DFT results

| Crystal | Space group | Case | Theory | Volume [Å³/atom] |
|---|---|---|---|---|
| monoclinic Mg3SnSi2O8 | C2/m | biaxially strained by -2% in the (100) plane | PBEsol | 11.9 |